Computed values

TASK run on V_O near the Al₂O₃/InP(001) interface (In-terminated InP), 3.3 Å into the amorphous Al2O3 from interface 2, the lower cation-terminated (001) face of InP against Al2O3, at a site bonded to 3 Al (remark: one site in one model; a nearby site is lower; a lower state of another sort isn't counted; includes a wider rearrangement of the stack; a lower structure may be missing; the same calculation in HSE06 missed its lab check) finished: thermodynamic charge-state transition energy (+2/0) from the valence band top of InP = 1.76 eV